| Formula | Symmetry | Method | K_0 [GPa] |
|---|---|---|---|
| orthorhombic Ca3SnTe4 (calcium tin telluride) | Cmmm | r2SCAN+rVV10 | 43 |